{"formula": "X2-scandium oxyorthosilicate", "case": "neutral silicon interstitial (Si_i), 32-atom supercell, elemental reference states", "xc": "PET-OMAD-S (machine-learned potential)", "defect formation energy [eV]": 4.89}
{"formula": "YTi2Co3", "sg": "P4/mmm", "case": "vanadium atom occupying a titanium lattice site, 1 out of 8", "xc": "SOGGA", "N(E) within ~0.4 eV of E_F [states/eV per atom]": 1.001, "electron spin polarization in an energy window around E_F [%]": 3.18, "total spin magnetic moment of the cell [Bohr magnetons]": 6.54, "largest local magnetic moment (spin contribution) [Bohr magnetons]": 0.814}
{"formula": "Y3Sn7", "sg": "Cmmm", "xc": "LDA", "N(E) within ~0.2 eV of E_F [states/eV per atom]": 0.394}
{"formula": "SrAu2Sn2 (100)", "sg": "P21/m", "case": "9.5 Å thin film", "xc": "HSE06", "workfunction [eV]": 3.91}
{"formula": "tin disulfide (110)", "sg": "I-42d", "case": "10.1 Å thin film", "measured": "SnS2 (P-3m1): electron affinity 4.16 eV (single crystal, 300 K, slight surface contamination, possible band bending, XPS and IPES)", "xc": "optB88-vdW", "CBM depth below vacuum [eV]": 5.14}
{"formula": "Ge2SeTe", "sg": "R3m", "case": "Bi substituting for Te, 1 in 7", "xc": "PET-OMat-S (machine-learned potential)", "energy of substitution [eV]": 1.00}
{"formula": "V8Ga2PbSi", "sg": "I4/mmm", "xc": "PBEsol", "N(E) within ~0.4 eV of E_F [states/eV per atom]": 0.766, "alloy formation enthalpy from the P4/mmm parent compounds V4GaPb and V4GaSi [meV/atom]": 45.27}
{"formula": "GaAl2C", "sg": "P63/mmc", "case": "silicon atom occupying a gallium lattice site (Si_Ga), with 5.56% silicon", "xc": "vdW-DF3-opt1", "N(E) within ~0.4 eV of E_F [states/eV per atom]": 0.242}
{"formula": "Li4CuNBr2 (100)", "sg": "Immm", "case": "3.6 Å thin film", "xc": "PBEsol", "specific surface energy [J m⁻²]": 0.67}
{"formula": "MnPt2Ni9 (0001)", "sg": "P-3m1", "case": "12.4 Å thin film", "xc": "r²SCAN", "N(E) within ~0.2 eV of E_F [states/eV per atom]": 0.694, "electron spin polarization in an energy window around E_F [%]": -67.31, "largest local magnetic moment (spin contribution) [Bohr magnetons]": 3.736}
{"formula": "Cu7GaSi2", "sg": "I4/mmm", "case": "lithium atom occupying a gallium lattice site (Li_Ga), 1 out of 5", "xc": "PET-OMat-S (machine-learned potential)", "energy of substitution [eV]": 0.12}
{"formula": "Cu3Au-type Pt3Sn", "case": "aluminum atom occupying a tin lattice site (Al_Sn), 1 out of 8", "xc": "r²SCAN", "a-axis lattice constant [Å]": 4.009, "⟨d⟩ from the doped site to its 12 NNs [Å]": 2.784, "relative change in mean atomic volume [%]": -1.174}